Simulation summary

BCaRu2Zn2 in P4/mmm
functional: BEEF-vdW
electronic DOS in a window of about ±0.4 eV centered on the Fermi energy: 0.626 states/eV per atom

V3C2 in Cmcm
functional: DFT-r2SCAN
electronic DOS in a window of about ±0.4 eV centered on the Fermi energy: 0.475 states/eV per atom

triclinic CuO4W in P-1, indium dopant on a copper site, 1 in 4
functional: DFT-PBEsol
remark: not the ground state
electronic DOS in a window of about ±0.4 eV centered on the Fermi energy: 0.264 states/eV per atom
DOS spin polarization near E_F: -72.58 %
total magnetization of the cell: 2 μB
maximum atom-resolved spin moment: 0.490 μB

Ni2Sn4Zn in C2/m
functional: HISS
electronic DOS in a window of about ±0.4 eV centered on the Fermi energy: 0.272 states/eV per atom

Cu5Sc in F-43m
functional: r2SCAN+rVV10
electronic DOS in a window of about ±0.4 eV centered on the Fermi energy: 0.498 states/eV per atom

S8V5 in C2/m, indium dopant on a vanadium site (site 3 of 3), 1 in 10
functional: optB88-vdW
remark: doubtful: the cells may be in different spin or electronic states, so their differences needn't come from the stated change
electronic DOS in a window of about ±0.4 eV centered on the Fermi energy: 0.628 states/eV per atom

WC-type SeZr in P-6m2
functional: DFT-HSE06
electronic DOS in a window of about ±0.4 eV centered on the Fermi energy: 0.092 states/eV per atom

Ag12GaPt3 in Im-3m
functional: DFT-PBEsol
electronic DOS in a window of about ±0.4 eV centered on the Fermi energy: 0.277 states/eV per atom
mixing enthalpy with respect to Pm-3m PtAg3 and Pm-3m GaAg3: -15.84 meV/atom

HfTa5Mo6 in Immm, neutral Ta vacancy (site 3 of 3), 24-atom cell
functional: DFT-HSE06
electronic DOS in a window of about ±0.4 eV centered on the Fermi energy: 0.809 states/eV per atom

GaIrRhTi in I-4m2, neutral missing gallium atom, 32-atom cell
functional: DFT-PBEsol
electronic DOS in a window of about ±0.4 eV centered on the Fermi energy: 0.360 states/eV per atom

Ga6Sr in P4/mmm, neutral interstitial boron, 28-atom cell
functional: DFT-HSE06
electronic DOS in a window of about ±0.4 eV centered on the Fermi energy: 0.255 states/eV per atom

TiPd6Bi in P4/mmm
functional: r2SCAN+SOC
electronic DOS in a window of about ±0.4 eV centered on the Fermi energy: 0.484 states/eV per atom

CoMg2Zn3 in R-3m, neutral missing cobalt atom, 24-atom cell
functional: DFT-PBEsol
electronic DOS in a window of about ±0.4 eV centered on the Fermi energy: 0.491 states/eV per atom
DOS spin polarization near E_F: -1.29 %
total magnetization of the cell: 0.209 μB
maximum atom-resolved spin moment: 0.065 μB

Mn5Ni6Pt in Pmmm, neutral interstitial oxygen, 24-atom cell
functional: BEEF-vdW
electronic DOS in a window of about ±0.4 eV centered on the Fermi energy: 0.898 states/eV per atom
DOS spin polarization near E_F: 12.33 %
total magnetization of the cell: 42.4 μB
maximum atom-resolved spin moment: 3.398 μB

Ca3OZn in R-3m, chlorine dopant on an oxygen site, 1 in 7
functional: DFT-r2SCAN
electronic DOS in a window of about ±0.4 eV centered on the Fermi energy: 0.558 states/eV per atom

SnGe14C in P3m1, neutral Sn vacancy, 64-atom cell
functional: GAM
electronic DOS in a window of about ±0.4 eV centered on the Fermi energy: 0.170 states/eV per atom